DFT results

According to r2SCAN, of the electrons alone, at long wavelengths, LuOBr [P4/nmm, #129] has a birefringence Δn of 0.161 and a n of 2.006. At the r2SCAN, of the electrons alone, at long wavelengths level, Ge2P2S6 [P21/c, #14] shows a birefringence Δn of 0.416 and a n of 2.554. At the r2SCAN, of the electrons alone, at long wavelengths level, CaNaSb [P-62m, #189] shows a birefringence Δn of 0.009 and a n of 2.895. At the r2SCAN, of the electrons alone, at long wavelengths level, KI3Cl2 [P21/m, #11] shows a birefringence Δn of 0.645 and a n of 2.002. According to r2SCAN, of the electrons alone, PbTl2SiTe4 [I-42m, #121] has a birefringence Δn of 0.377 and a n of 3.438. According to r2SCAN, of the electrons alone, Hg3(SCN)2 [C2/m] has a birefringence Δn of 1.235 and a n of 2.494. According to r2SCAN, of the electrons alone, at long wavelengths, Li2PdCl4 [C2/m] has a birefringence Δn of 0.236. At the r2SCAN, of the electrons alone, at long wavelengths level, MoLiCsO4 [R3, #146] shows a birefringence Δn of 0.007 and a n of 1.610.